[ωB97M-V//ωB97X-D3(BJ)] gaseous GaMe(NMe2), name: (dimethylamido)(methyl)gallium: Ga 4p character of the vertically ionized orbital = 38 %, Ga 4s character of the vertically ionized orbital = 28 %, C 2p character of the vertically ionized orbital = 16 %, N 2p character of the vertically ionized orbital = 4 %, ionized-orbital character not attributable to occupied free-atom shells (vertical ionization) = 7 %, RMS radius of the vertically ionized orbital = 1.8 Å
[ωB97M-V//ωB97X-D3(BJ)] gaseous GaMePh, name: methyl(phenyl)gallium: Ga 4p character of the vertically ionized orbital = 42 %, Ga 4s character of the vertically ionized orbital = 24 %, C 2p character of the vertically ionized orbital = 18 %, C 2s character of the vertically ionized orbital = 5 %, H 1s character of the vertically ionized orbital = 4 %, ionized-orbital character not attributable to occupied free-atom shells (vertical ionization) = 7 %
[ωB97M-V//ωB97X-D3(BJ)] gaseous GaMe(Me-amd), name: (N,N'-dimethylacetamidinato)(methyl)gallium: Ga 4p character of the vertically ionized orbital = 41 %, Ga 4s character of the vertically ionized orbital = 26 %, C 2p character of the vertically ionized orbital = 15 %, N 2p character of the vertically ionized orbital = 6 %, ionized-orbital character not attributable to occupied free-atom shells (vertical ionization) = 6 %, RMS radius of the vertically ionized orbital = 1.9 Å
[ωB97M-V//ωB97X-D3(BJ)] gaseous GaMe(CF3), name: methyl(trifluoromethyl)gallium: Ga 4p character of the vertically ionized orbital = 38 %, Ga 4s character of the vertically ionized orbital = 26 %, C 2p character of the vertically ionized orbital = 16 %, C 2s character of the vertically ionized orbital = 5 %, F 2p character of the vertically ionized orbital = 4 %, ionized-orbital character not attributable to occupied free-atom shells (vertical ionization) = 8 %
[ωB97M-V//ωB97X-D3(BJ)] gaseous GaMe(NHtBu), name: (tert-butylamido)(methyl)gallium: Ga 4p character of the vertically ionized orbital = 34 %, Ga 4s character of the vertically ionized orbital = 30 %, C 2p character of the vertically ionized orbital = 14 %, H 1s character of the vertically ionized orbital = 6 %, N 2p character of the vertically ionized orbital = 4 %, ionized-orbital character not attributable to occupied free-atom shells (vertical ionization) = 7 %
[ωB97M-V//ωB97X-D3(BJ)] gaseous Ga(vinyl)2, name: divinylgallium: Ga 4p character of the vertically ionized orbital = 42 %, Ga 4s character of the vertically ionized orbital = 24 %, C 2p character of the vertically ionized orbital = 15 %, H 1s character of the vertically ionized orbital = 7 %, C 2s character of the vertically ionized orbital = 5 %, ionized-orbital character not attributable to occupied free-atom shells (vertical ionization) = 7 %